Simulation summary

| Formula | Case | Theory | Remark | Initial-state Si 2p binding-energy shift caused by the defect (one atom 5.5 Å from the defect's centre) [eV] |
|---|---|---|---|---|
| atomistic model 2 of SiO2 on the (001) surface of silicon | regular Si-Si bond with added H (charge -1; 1.6 Å into the Si from the interface; nearest its centre are Si at 1.0 Å, H at 1.2 Å and Si at 1.6 Å) in a stack | PBEsol on HSE06 geometries | atoms' shifts narrowly missed their lab check; one small model of the interface | -0.37 |